First-principles data

With GGA-PBEsol, we obtain for BaCu$_4$As$_2$ (barium copper arsenide) (#65) (+2.4% biaxial strain in the (100) plane, other dimensions held) (remark: doubtful) an energy relative to the unstrained structure of 10.38 meV per atom.
Calculations on Y$_2$NiZnSi$_2$ (yttrium nickel zinc silicide) (#25) (at 10 GPa) with HSEsol yield an atomic volume of 17 Å³/atom.
Calculations on In$_2$AlAs$_3$ (indium aluminum arsenide) (#20) (on the lattice of In2AlP3) with rSCAN yield a calculated energy band gap of 1.5 eV.
Calculations on LaSH (#194) with WC yield an electron band mass of 0.41 m0.
Calculations on antiperovskite AlY$_3$C with AM05 (remark: doubtful: differences from other cells or methods may come from unequal k-meshes, smearings or other settings) yield a lowest zone-centre optic mode frequency (negative when imaginary) of 103.6 cm^-1.
Calculations on BaCdIn$_3$ intermetallic (#119) (+2% uniaxial strain along [100]) with HISS yield a D(E) averaged from about 0.2 eV below to about 0.2 eV above E$_F$ of 0.272 states/eV per atom, an energy relative to the unstrained structure of 2.407 meV per atom and a uniaxial tensile stress (negative in compression) of 1.268 GPa.
Calculations on Mg$_2$LaCu$_2$ intermetallic (#139) (on the lattice of Mg2LaPt2) with GGA-PBEsol yield a (ρλ)_c of 10.63 10⁻¹⁶ Ω m².
With GGA-PBEsol, we obtain for cubic BP (-1.2% biaxial strain in the (111) plane) an energy relative to the unstrained structure of 5.426 meV per atom and an average in-plane stress (σ$_{xx}$ + σ$_{yy}$)/2 (tensile > 0) of -5.745 GPa.
Calculations on Zr$_2$As (zirconium arsenide) (#139) with GGA-PBEsol (remark: without LO-TO splitting) yield a highest phonon wavenumber at q = 0 (without LO–TO splitting) of 278 cm^-1.
Calculations on Zr$_3$CuAu$_5$Al$_3$ intermetallic (#44) with GGA-PBEsol yield an enthalpy of formation of -0.6 eV per atom.
With r2SCAN meta-GGA, we obtain for Y$_2$LuInO (yttrium lutetium indium oxide) (#123) an atomic volume of 21 Å³/atom.
With GGA-PBEsol, we obtain for Cu2CoIrS4 (Pm) a S-wave velocity of the polycrystalline material of 2.244 km/s and an elastic-constant Debye temperature T$_D$ of 294.8 K.
With GGA-PBEsol, we obtain for SrMg2As2 (I4/mmm) an atomic volume of 24 Å³/atom.
With HSE06 hybrid DFT, we obtain for Mn6Se4TeS (Cm) a calculated energy band gap of 1.4 eV.
Calculations on ZrZnCu$_4$ intermetallic (#216) with PET-OMat-S (machine-learned potential) (remark: without LO-TO splitting) yield a highest phonon wavenumber at q = 0 (without LO–TO splitting) of 336 cm^-1.
Calculations on anatase-type ZrO$_2$ (#141) (+2.4% biaxial strain in the (110) plane) with HSE06 hybrid DFT yield a calculated energy band gap of 5.6 eV. In experiments on ZrO2 (phase not stated), the band gap is 5.8 eV (gate oxide).
Calculations on Sn$_4$Fe$_2$Ir$_2$CaSr (#21) with optB86b-vdW (remark: not the ground state) yield a net spin moment of 0.4 μB per atom.
With HSE06 hybrid DFT, we obtain for TiNiGe (titanium nickel germanide) (#187) (on the lattice of TiIrGe) (remark: doubtful) a net spin moment of 0.1 μB per atom.
Calculations on MgMoO$_4$ (magnesium molybdenum oxide) (#63) with SCAN yield a hole effective mass (harmonic mean over directions) of 1.349 m0.
With r2SCAN meta-GGA, we obtain for Lu$_2$TaNbO$_8$ (lutetium tantalum niobium oxide) (#82) a calculated energy band gap of 4.3 eV.
With PET-OMat-S (machine-learned potential), we obtain for CaZrSb (P4/nmm) an enthalpy of formation of -0.8 eV per atom.
Calculations on BaO (barium oxide) (#176) with DFT-LDA yield a calculated energy band gap of 1.2 eV. In experiments on BaO (rocksalt, Fm-3m), the band gap is 4.0 eV.
With r2SCAN meta-GGA, we obtain for In3Ga2AlP6 (C222) an enthalpy of formation of -0.5 eV per atom.
With r2SCAN meta-GGA, we obtain for In$_2$La$_2$O$_2$Se$_3$S (#26) a calculated minimum vertical band gap of 1.482 eV.